{"formula": "amorphous InGaZnO4", "case": "O atom (bonded to 1 In and 3 Zn; 3.26 Å from the defect) at interstitial H (charge -1; as a hydroxyl; nearest metals Zn at 2.3 Å, In at 2.4 Å, Zn at 2.4 Å, Zn at 2.5 Å and Zn at 2.8 Å)", "xc": "DFT-r2SCAN", "remark": "such values missed their lab check; a learned potential made the glass; it may ionize in a larger cell; metals trap two of the electrons, and in HSE06 such forms are almost never as stable as charge +1; includes a lasting rearrangement of the glass; the sign means little, as η is near 1", "¹⁷O C_Q [MHz]": 2.55, "EFG asymmetry parameter η": 0.94}